θ-Al2O3 (C2/m), (100) surface | DFT-r2SCAN | surface energy 0.81 J m-2; vs experimental value: Al2O3 (phase not stated): mean surface energy = 0.905 J/m² (polycrystal)
Pt5SiSb (P4/mmm), (001) surface | DFT-r2SCAN | surface energy 1.22 J m-2
CdTe2 (Pnnm), (110) surface | r2SCAN+rVV10 | surface energy 0.38 J m-2
Zn2MgSe2S (P3m1, no. 156), (01-14) facet | DFT-r2SCAN | surface energy 0.50 J m-2
Ga4Cu2Te7 (C2, no. 5), (2 2 -3) facet | r2SCAN+rVV10 | surface energy 0.51 J m-2
Si2Te3 (Cm, no. 8), (0 0 1) facet | DFT-r2SCAN | surface energy 0.02 J m-2
MnMgSe2 (P-4m2, no. 115), (1 1 2) facet | DFT-r2SCAN | surface energy 0.53 J m-2
GaN (Fm-3c), (100) surface | DFT-r2SCAN | surface energy 0.75 J m-2